DFT-r2SCAN run on ZnIn2Se4 [P21/m] finished: mean electron mass = 0.14 electron masses
DFT-r2SCAN run on Pb2HgBr6 (lead mercury bromide) [C2/m, no. 12] finished: mean electron mass = 2.31 electron masses
DFT-r2SCAN run on CdSbS2Cl [Pnma, no. 62] finished: mean electron mass = 0.44 electron masses
DFT-r2SCAN run on Sr2YTaO6 (strontium yttrium tantalum oxide) [I4/m, no. 87] finished: mean electron mass = 0.84 electron masses
r2SCAN+rVV10 run on InSiHS [P-3m1, no. 164] finished: mean electron mass = 0.38 electron masses
DFT-r2SCAN run on PbGeO3 [R-3, no. 148] finished: mean electron mass = 0.93 electron masses
DFT-r2SCAN run on CaGa2Se2Br2 [P3m1] finished: mean electron mass = 0.23 electron masses
r2SCAN+D4 run on Hg2AsI [Pmma] finished: mean electron mass = 0.09 electron masses
DFT-r2SCAN run on SnGe2O6 [C2/m, no. 12] finished: mean electron mass = 0.28 electron masses
r2SCAN+rVV10 run on KInCl2 [Cmcm] finished: mean electron mass = 0.40 electron masses
r2SCAN+rVV10 run on HfTiSeS5 [Pm, no. 6] finished: mean electron mass = 0.28 electron masses
DFT-r2SCAN run on BaMg2N2 (barium magnesium nitride) [P-3m1, no. 164] finished: mean electron mass = 0.55 electron masses
DFT-r2SCAN run on Cu9Ga13S24 (copper gallium sulfide) [P-4, no. 81] finished: mean electron mass = 0.23 electron masses
DFT-r2SCAN run on BiSCl [Pnma, no. 62] finished: mean electron mass = 0.33 electron masses
DFT-r2SCAN run on cubic PbHfO3 finished: mean electron mass = 0.30 electron masses
DFT-r2SCAN run on LaGeSbO6 [P312, no. 149] finished: mean electron mass = 0.51 electron masses
DFT-r2SCAN run on Mg2P2Se6 [R-3] finished: mean electron mass = 0.68 electron masses
r2SCAN+rVV10 run on Zr2N2ICl [R-3m, no. 166] finished: mean electron mass = 0.84 electron masses
DFT-r2SCAN run on CdTaSbO6 [P312, no. 149] finished: mean electron mass = 0.42 electron masses
r2SCAN+rVV10 run on Sr2ZnO2Br2 [I4/mmm, no. 139] finished: mean electron mass = 0.39 electron masses
DFT-r2SCAN run on NaZnP (sodium zinc phosphide) [Pnma, no. 62] finished: mean electron mass = 0.46 electron masses
DFT-r2SCAN run on NaLi2Zn3Sb3 (sodium lithium zinc antimonide) [P3m1, no. 156] finished: mean electron mass = 0.15 electron masses
DFT-r2SCAN run on TlFeOF2 [P4/mmm, no. 123] (remark: or more) finished: mean electron mass = 50.00 electron masses
r2SCAN+rVV10 run on Sb2Se2S [R-3m] finished: mean electron mass = 0.15 electron masses